DFT results

FeScNbO₆ [P1] was studied in r2SCAN+U, where its volume per atom equals 12.3 Å^3/atom.

Within r2SCAN+U+rVV10, ScVO3 [Cc] is found to have a volume per atom of 10.8 Å^3/atom.

SrSnP [P4/nmm] was studied in PBE, where its volume per atom equals 29.1 Å^3/atom.

CaSc₃ZrSi₅ [P2₁/m] was studied in PBE, where its volume per atom equals 18.9 Å^3/atom.